crystal, system, method, remark, quadrupole coupling C_Q of ²H [MHz], field-gradient asymmetry η
a-Ga₂O₃, "H atom (of a hydroxyl; nearest O at 0.978 and 1.80 Å; its O has Ga at 1.85 Å (which has 4 O), Ga at 2.10 Å (5 O)) at interstitial H (charge -1; as a hydroxyl; nearest metals Ga at 2.4 Å, Ga at 2.6 Å, Ga at 2.7 Å, Ga at 2.8 Å and Ga at 2.9 Å)", r2SCAN, "such values missed their lab check, which had only other elements; a learned potential made the glass; metals trap two of the electrons, and in HSE06 such forms are almost never as stable as charge +1; includes a lasting rearrangement of the glass", 0.246, 0.05
non-crystalline InGaZnO₄ formed by cooling at 3 kelvin per picosecond, "H atom (of a hydroxyl; nearest O at 0.997 and 1.60 Å; its O has Zn at 1.88 Å (which has 4 O), In at 2.20 Å (6 O)) at an O vacancy holding two H (charge +2; as one H on metal and a hydroxyl; the missing O was bonded to 1 In, 1 Ga and 2 Zn; nearest metals Ga at 1.9 Å, Zn at 2.1 Å, Zn at 2.5 Å, In at 2.6 Å and Ga at 3.5 Å)", r2SCAN, "such values missed their lab check, which had only other elements; a learned potential made the glass; includes a lasting rearrangement of the glass", 0.196, 0.04
amorphous In-Ga-Zn-O (In:Ga:Zn = 1:1:2), "H atom (of a hydroxyl; nearest O at 0.981 and 1.95 Å; its O has Ga at 1.88 Å (which has 4 O), Zn at 2.04 Å (4 O)) at interstitial H (charge +1; as a hydroxyl; nearest metals Ga at 2.3 Å, Zn at 2.4 Å, Ga at 2.7 Å, Zn at 2.9 Å and Ga at 3.6 Å)", r2SCAN, "such values missed their lab check, which had only other elements; a learned potential made the glass", 0.246, 0.13
amorphous In-Ga-Zn-O (In:Ga:Zn = 1:3:6), "H atom (neighbours Ga at 1.66 Å (which has 3 O), Zn at 1.78 Å (3 O), Zn at 2.20 Å (3 O); nearest O at 2.70 and 2.72 Å) at an O vacancy holding two H (charge 0; as two H on metals; the missing O was bonded to 1 In, 1 Ga and 2 Zn; nearest metals Ga at 1.8 Å, Zn at 1.8 Å, Zn at 2.5 Å, In at 2.9 Å and Zn at 3.5 Å)", LAK on r2SCAN geometries, "such values missed their lab check, which had only other elements; a learned potential made the glass; includes a lasting rearrangement of the glass", 0.071, 0.31
a-InZnO (In:Zn = 1:3), "H atom (neighbours Zn at 1.61 Å (which has 3 O), Zn at 1.65 Å (3 O); nearest O at 2.27 and 2.34 Å) at interstitial H (charge -1; as H on metal; nearest metals Zn at 1.6 Å, Zn at 1.7 Å, In at 2.7 Å, Zn at 2.7 Å and In at 2.8 Å)", HSE06 on r2SCAN geometries, "such values missed their lab check, which had only other elements; a learned potential made the glass; usually not the lowest form at this charge", 0.058, 0.78
amorphous In-Ga-Zn oxide (In:Ga:Zn = 1:2:1), "H atom (neighbours Zn at 1.61 Å (which has 3 O), In at 1.92 Å (5 O); nearest O at 2.33 and 2.62 Å) at interstitial H (charge -1; as H on metal; nearest metals Zn at 1.6 Å, In at 1.9 Å, Ga at 2.8 Å, In at 2.9 Å and In at 2.9 Å)", r2SCAN, "such values missed their lab check, which had only other elements; a learned potential made the glass; usually not the lowest form at this charge", 0.074, 0.12
amorphous In-Ga-Zn oxide (In:Ga:Zn = 1:1:4), "H atom (neighbours In at 1.80 Å (which has 4 O), Zn at 1.95 Å (4 O); nearest O at 2.60 and 2.67 Å) at an O vacancy holding one H (charge +1; as H on metal; the missing O was bonded to 1 In, 1 Ga and 1 Zn; nearest metals In at 1.8 Å, Zn at 2.5 Å, Ga at 2.6 Å, In at 3.2 Å and Zn at 3.4 Å)", LAK on r2SCAN geometries, "such values missed their lab check, which had only other elements; a learned potential made the glass", 0.050, 0.30
amorphous In-Ga oxide (In:Ga = 1:1), "H atom (of a hydroxyl; nearest O at 0.993 and 1.77 Å; its O has Ga at 1.93 Å (which has 5 O), In at 2.12 Å (5 O)) at interstitial H (charge +1; as a hydroxyl; nearest metals Ga at 2.4 Å, In at 2.6 Å, In at 2.6 Å, In at 2.9 Å and In at 3.2 Å)", HSE06 on r2SCAN geometries, "such values missed their lab check, which had only other elements; a learned potential made the glass", 0.213, 0.11
a-GaZnO (Ga:Zn = 2:1), "H atom (of a hydroxyl; nearest O at 0.974 and 2.04 Å; its O has Ga at 1.98 Å (which has 4 O), Zn at 2.04 Å (4 O), Zn at 2.05 Å (4 O)) at an O vacancy holding two H (charge +2; as one H on metal and a hydroxyl; the missing O was bonded to 3 Ga; nearest metals Ga at 1.6 Å, Ga at 2.0 Å, Ga at 2.3 Å, Zn at 3.1 Å and Ga at 3.2 Å)", HSE06 on r2SCAN geometries, "such values missed their lab check, which had only other elements; a learned potential made the glass", 0.272, 0.03
amorphous In-Ga-Zn-O (In:Ga:Zn = 2:2:1), "H atom (of a hydroxyl; nearest O at 0.971 and 2.05 Å; its O has Ga at 1.91 Å (which has 5 O), Zn at 2.08 Å (5 O)) at interstitial H (charge +1; as a hydroxyl; nearest metals Ga at 2.4 Å, Zn at 2.5 Å, Ga at 2.5 Å, Ga at 2.8 Å and In at 2.9 Å)", LAK on r2SCAN geometries, "such values missed their lab check, which had only other elements; a learned potential made the glass; includes a lasting rearrangement of the glass", 0.268, 0.03
amorphous In-Ga-Zn oxide (In:Ga:Zn = 3:1:1), "H atom (of a hydroxyl; nearest O at 0.985 and 1.91 Å; its O has Zn at 2.12 Å (which has 4 O), In at 2.20 Å (5 O), In at 2.27 Å (4 O)) at interstitial H (charge -1; as a hydroxyl; nearest metals In at 2.5 Å, Zn at 2.7 Å, In at 2.7 Å, In at 2.8 Å and Zn at 3.1 Å)", HSE06 on r2SCAN geometries, "such values missed their lab check, which had only other elements; a learned potential made the glass; it may ionize in a larger cell; metals trap two of the electrons, and in HSE06 such forms are almost never as stable as charge +1", 0.237, 0.03
a-GaZnO (Ga:Zn = 5:1), "H atom (of a hydroxyl; nearest O at 0.983 and 1.78 Å; its O has Ga at 1.86 Å (which has 4 O), Ga at 1.90 Å (5 O)) at interstitial H (charge +1; as a hydroxyl; nearest metals Ga at 2.4 Å, Ga at 2.6 Å, Ga at 2.6 Å, Ga at 2.8 Å and Ga at 3.4 Å)", HSE06 on r2SCAN geometries, "such values missed their lab check, which had only other elements; a learned potential made the glass; includes a lasting rearrangement of the glass", 0.239, 0.11
a-InZnO (In:Zn = 2:1), "H atom (neighbours Zn at 1.72 Å (which has 3 O), In at 1.82 Å (4 O); nearest O at 2.47 and 2.65 Å) at interstitial H (charge -1; as H on metal; nearest metals Zn at 1.7 Å, In at 1.8 Å, Zn at 3.0 Å, In at 3.2 Å and In at 3.3 Å)", HSE06 on r2SCAN geometries, "such values missed their lab check, which had only other elements; a learned potential made the glass; usually not the lowest form at this charge", 0.078, 0.20
a-In₂O₃, "H atom (neighbours In at 1.74 Å (which has 4 O); nearest O at 2.66 and 2.75 Å) at an O vacancy holding two H (charge 0; as two H on metals; the missing O was bonded to 4 In; nearest metals In at 2.1 Å, In at 2.4 Å, In at 2.7 Å, In at 2.8 Å and In at 3.5 Å)", HSE06 on r2SCAN geometries, "such values missed their lab check, which had only other elements; a learned potential made the glass; includes a lasting rearrangement of the glass", 0.052, 0.24
a-GaZnO (Ga:Zn = 1:5), "H atom (neighbours Zn at 1.66 Å (which has 3 O), Zn at 1.72 Å (2 O), Zn at 2.11 Å (3 O); nearest O at 2.70 and 2.81 Å) at an O vacancy holding two H (charge 0; as two H on metals; the missing O was bonded to 4 Zn; nearest metals Zn at 1.7 Å, Zn at 1.8 Å, Zn at 2.8 Å, Zn at 2.9 Å and Zn at 3.7 Å)", r2SCAN, "such values missed their lab check, which had only other elements; a learned potential made the glass", 0.062, 0.27
amorphous In-Ga-Zn-O (In:Ga:Zn = 2:1:2), "H atom (of a hydroxyl; nearest O at 0.974 and 2.18 Å; its O has Ga at 2.04 Å (which has 5 O), Ga at 2.07 Å (5 O), Zn at 2.13 Å (5 O)) at interstitial H (charge +1; as a hydroxyl; nearest metals Ga at 2.3 Å, Zn at 2.4 Å, Ga at 2.5 Å, Ga at 2.9 Å and In at 3.3 Å)", LAK on r2SCAN geometries, "such values missed their lab check, which had only other elements; a learned potential made the glass; includes a lasting rearrangement of the glass", 0.271, 0.04
a-GaZnO (Ga:Zn = 1:2), "H atom (of a hydroxyl; nearest O at 1.008 and 1.64 Å; its O has Ga at 1.89 Å (which has 4 O), Ga at 2.05 Å (5 O)) at interstitial H (charge -1; as a hydroxyl; nearest metals Ga at 2.3 Å, Ga at 2.5 Å, Ga at 2.6 Å, Zn at 3.1 Å and Zn at 3.1 Å)", r2SCAN, "such values missed their lab check, which had only other elements; a learned potential made the glass; metals trap two of the electrons, and in HSE06 such forms are almost never as stable as charge +1", 0.177, 0.10
a-InGaO (In:Ga = 2:1), "H atom (of a hydroxyl; nearest O at 1.013 and 1.58 Å; its O has In at 2.17 Å (which has 6 O), In at 2.19 Å (6 O), In at 2.24 Å (6 O)) at interstitial H (charge +1; as a hydroxyl; nearest metals In at 2.4 Å, In at 2.6 Å, In at 2.7 Å, In at 2.7 Å and Ga at 2.9 Å)", LAK on r2SCAN geometries, "such values missed their lab check, which had only other elements; a learned potential made the glass", 0.162, 0.10
amorphous In-Ga-Zn-O (In:Ga:Zn = 5:1:6), "H atom (neighbours In at 1.85 Å (which has 4 O), In at 2.00 Å (4 O), In at 2.39 Å (5 O); nearest O at 2.55 and 2.58 Å) at an O vacancy holding one H (charge -1; as H on metal; the missing O was bonded to 4 In; nearest metals In at 1.7 Å, In at 2.2 Å, In at 2.3 Å, In at 2.6 Å and In at 3.7 Å)", LAK on r2SCAN geometries, "such values missed their lab check, which had only other elements; a learned potential made the glass; it may ionize in a larger cell; metals trap two of the electrons, and in HSE06 such forms are almost never as stable as charge +1", 0.056, 0.24
amorphous In-Ga-Zn-O (In:Ga:Zn = 5:1:3), "H atom (neighbours In at 2.02 Å (which has 5 O), In at 2.03 Å (4 O); nearest O at 2.48 and 2.77 Å) at interstitial H (charge -1; as H on metal; nearest metals In at 2.0 Å, In at 2.0 Å, Zn at 2.4 Å, Zn at 2.8 Å and In at 3.6 Å)", HSE06 on r2SCAN geometries, "such values missed their lab check, which had only other elements; a learned potential made the glass; usually not the lowest form at this charge; the sign means little, as η is near 1", -0.025, 0.97
amorphous In-Ga-Zn-O (In:Ga:Zn = 3:2:1), "H atom (neighbours In at 1.86 Å (which has 5 O), In at 2.27 Å (5 O); nearest O at 2.73 and 2.73 Å) at an O vacancy holding one H (charge +1; as H on metal; the missing O was bonded to 3 In and 1 Ga; nearest metals Ga at 2.1 Å, In at 2.2 Å, In at 2.3 Å, In at 2.6 Å and Zn at 3.6 Å)", r2SCAN, "such values missed their lab check, which had only other elements; a learned potential made the glass", 0.034, 0.26
amorphous In-Ga-Zn oxide (In:Ga:Zn = 4:2:3), "H atom (of a hydroxyl; nearest O at 0.977 and 1.99 Å; its O has Ga at 1.97 Å (which has 4 O), Zn at 1.97 Å (4 O), In at 2.33 Å (6 O)) at interstitial H (charge -1; as a hydroxyl; nearest metals Ga at 2.4 Å, Zn at 2.5 Å, Ga at 2.8 Å, Ga at 2.9 Å and In at 3.0 Å)", r2SCAN, "such values missed their lab check, which had only other elements; a learned potential made the glass; it may ionize in a larger cell; metals trap two of the electrons, and in HSE06 such forms are almost never as stable as charge +1; includes a lasting rearrangement of the glass", 0.259, 0.06
amorphous In-Ga-Zn-O (In:Ga:Zn = 2:1:1), "H atom (neighbours Zn at 1.72 Å (which has 3 O), In at 2.14 Å (5 O), In at 2.36 Å (5 O), In at 2.44 Å (5 O); nearest O at 2.62 and 2.69 Å) at an O vacancy holding two H (charge +2; as one H on metal and a hydroxyl; the missing O was bonded to 3 In and 1 Zn; nearest metals Zn at 1.8 Å, In at 2.1 Å, In at 2.4 Å, In at 2.4 Å and Ga at 3.8 Å)", HSE06 on r2SCAN geometries, "such values missed their lab check, which had only other elements; a learned potential made the glass", 0.028, 0.25
amorphous In-Ga-Zn oxide (In:Ga:Zn = 1:3:2), "H atom (neighbours Ga at 1.58 Å (which has 3 O); nearest O at 2.57 and 2.67 Å) at an O vacancy holding one H (charge -1; as H on metal; the missing O was bonded to 2 In and 1 Ga; nearest metals In at 1.4 Å, In at 1.8 Å, Ga at 2.3 Å, Zn at 3.4 Å and Zn at 3.4 Å)", r2SCAN, "such values missed their lab check, which had only other elements; a learned potential made the glass; metals trap two of the electrons, and in HSE06 such forms are almost never as stable as charge +1", 0.070, 0.05